Simulation summary

a-C$_{87}$Si$_{13}$ (2.571 g/cm3) / r²SCAN+rVV10 (remark: a learned potential made the glass) / pressure 0.6 GPa
amorphous La41Ti32Hf27 oxide / r²SCAN+rVV10 (remark: a learned potential made the glass; this method failed its lab check; its conductivities tend to be low) / κ at room temperature in the Allen-Feldman model 0.773 W/m·K / thermal diffusivity (300 K) 0.334 mm²/s
a-(ZnO)$_{0.693}$(Al$_2$O$_3$)$_{0.157}$(In$_2$O$_3$)$_{0.15}$ / r²SCAN+rVV10 (remark: a learned potential made the glass) / κ$_{min}$ (Cahill-Pohl, 300 K) 0.99 W/m·K / high-temperature k$_{min}$ from the Cahill model 1.1 W/m·K / speed of sound (longitudinal) 5.32 km/s / transverse sound velocity v$_t$ 2.71 km/s
amorphous In38Al23Si20Sn19 oxide / r²SCAN+rVV10 (remark: a learned potential made the glass) / harmonic phonon specific heat at 100 K 0.179 kJ/(kg K) / harmonic phonon specific heat at 150 K 0.271 kJ/(kg K) / harmonic phonon specific heat at 200 K 0.347 kJ/(kg K) / harmonic phonon specific heat at 250 K 0.406 kJ/(kg K) / harmonic phonon specific heat at room temperature 0.451 kJ/(kg K) / harmonic phonon specific heat at 400 K 0.513 kJ/(kg K)
a-(SiO$_2$)$_{0.626}$(GeO$_2$)$_{0.257}$(Na$_2$O)$_{0.117}$ / r²SCAN+rVV10 (remark: a learned potential made the glass) / high-frequency relative permittivity (ε$_∞$) 2.30 / static dielectric constant ε$_0$ 5.57
Co$_{55}$W$_{15}$B$_{30}$ metallic glass (at.%) / r2SCAN meta-GGA (remark: a learned potential made the glass) / harmonic phonon specific heat at 100 K 0.162 kJ/(kg K) / harmonic phonon specific heat at 150 K 0.231 kJ/(kg K) / harmonic phonon specific heat at 200 K 0.276 kJ/(kg K) / harmonic phonon specific heat at 250 K 0.306 kJ/(kg K) / harmonic phonon specific heat at room temperature 0.327 kJ/(kg K) / harmonic phonon specific heat at 400 K 0.352 kJ/(kg K)
a-O$_{66.67}$Zr$_{33.33}$, zirconium-site iron / HSE06 hybrid DFT (remark: this method missed its lab check; a learned potential made the glass; only 3 of 6 sites gave a value) / 1σ site-to-site variation in the vertical trap level above E$_V$, charge state change -3 to -2 0.39 eV
a-Si$_{81}$H$_{19}$ (2.269 g/cm3) / r²SCAN+rVV10 (remark: a learned potential made the glass) / modulus of elasticity 102.097 GPa / average atomic coordination 3.998 / average nearest-neighbor bond length 2.331 Å / formation energy per atom 0.235 eV atom⁻¹ / pressure 3.477 GPa
a-(Ta$_2$O$_5$)$_{0.37}$(HfO$_2$)$_{0.63}$ / r²SCAN with HSE06's shift (remark: a learned potential made the glass) / calculated band gap energy by the Tauc method 4.841 eV / refractive index n at λ = 633 nm 2.098
a-(ZrO$_2$)$_{0.953}$(Ta$_2$O$_5$)$_{0.047}$ / r²SCAN+rVV10 (remark: a learned potential made the glass; this method failed its lab check; its conductivities tend to be low) / Allen-Feldman thermal conductivity at 100 K 0.494 W/m·K / Allen-Feldman thermal conductivity at 150 K 0.710 W/m·K / Allen-Feldman thermal conductivity at 200 K 0.864 W/m·K / Allen-Feldman thermal conductivity at 250 K 0.971 W/m·K / Allen-Feldman thermal conductivity at 400 K 1.14 W/m·K / Allen-Feldman thermal conductivity at 500 K 1.19 W/m·K
a-Ge$_{43}$Te$_{57}$ (at.%) / r²SCAN+rVV10 (remark: a learned potential made the glass) / harmonic phonon specific heat at 100 K 0.189 kJ/(kg K) / harmonic phonon specific heat at 150 K 0.214 kJ/(kg K) / harmonic phonon specific heat at 200 K 0.224 kJ/(kg K) / harmonic phonon specific heat at 250 K 0.230 kJ/(kg K) / harmonic phonon specific heat at room temperature 0.233 kJ/(kg K) / harmonic phonon specific heat at 400 K 0.236 kJ/(kg K)
amorphous Hf78Y15Zr7 oxide / r²SCAN+rVV10 (remark: a learned potential made the glass) / harmonic phonon specific heat at 100 K 0.125 kJ/(kg K) / harmonic phonon specific heat at 150 K 0.186 kJ/(kg K) / harmonic phonon specific heat at 200 K 0.233 kJ/(kg K) / harmonic phonon specific heat at 250 K 0.269 kJ/(kg K) / harmonic phonon specific heat at room temperature 0.294 kJ/(kg K) / harmonic phonon specific heat at 400 K 0.327 kJ/(kg K)